tetragonal CuWBa₂O₆ in I4/mmm; HSE06 hybrid DFT; largest spin moment on one atom 0.773 μB
monoclinic GaTlCl₆ in C2; HSE06+D3; volume 26.5 Å³/atom
trigonal AlSbSiS in P3m1; RPA@r2SCAN; formation energy -0.49 eV/atom
triclinic ordered Pb₂Cu₂Te₀.₅S₀.₅Se₂ in P1̄, biaxially strained by -1.2% in the (100) plane; r2SCAN meta-GGA; lattice constant a 6.679 Å; lattice constant b 7.309 Å; lattice constant c 8.061 Å; density 7.822 g/cm³; mean distance to the nearest neighbour 2.576 Å; shortest distance from Te to its first shell of neighbours 2.680 Å